{"formula": "MoP", "sg": "P-6m2", "case": "Cl migration by the interstitial mechanism, on the way Cl takes a site of P and pushes that atom out", "xc": "r2SCAN", "remark": "not checked against measurements; the small cell strains the saddle, raising its energy; reaching this path from the most stable site may cost more", "diffusion barrier along [001] without ZPE correction [eV]": 2.64, "ZPE-corrected diffusion barrier along [001] [eV]": 2.62}
{"formula": "O2 Ru1", "sg": "P42/mnm, No. 136", "case": "interstitial helium diffusion", "xc": "RPBE on rescaled r2SCAN geometries", "remark": "not checked against measurements; run without spin, though r2SCAN would give the crystal moments", "diffusion barrier along [001] without ZPE correction [eV]": 0.05, "diffusion barrier along [001] with r2SCAN zero-point correction [eV]": 0.04}
{"formula": "Os", "sg": "P63/mmc", "case": "C migration by the interstitial mechanism", "xc": "PBEsol on rescaled r2SCAN geometries", "remark": "the same calculation in r2SCAN missed its lab check on diffusivities", "diffusion barrier along [001] without ZPE correction [eV]": 1.53, "diffusion barrier along [001] with r2SCAN zero-point correction [eV]": 1.53}
{"formula": "Si3 Ti5", "sg": "P63/mcm, No. 193", "case": "interstitial fluorine diffusion", "xc": "r2SCAN+rVV10 on rescaled r2SCAN geometries", "remark": "not checked against measurements", "diffusion barrier along [001] without ZPE correction [eV]": 1.93, "diffusion barrier along [001] with r2SCAN zero-point correction [eV]": 1.93}
{"formula": "N1 Nb1", "sg": "P-6m2, No. 187", "case": "interstitial chlorine diffusion, at the energy minimum Cl displaces one N atom and sits on its lattice site", "xc": "r2SCAN", "remark": "not checked against measurements; the small cell strains the interstitial, raising its energy; the small cell strains the saddle, raising its energy; a lower path may have been missed; reaching this path from the most stable site may cost more", "diffusion barrier along [001] without ZPE correction [eV]": 3.64, "ZPE-corrected diffusion barrier along [001] [eV]": 3.63}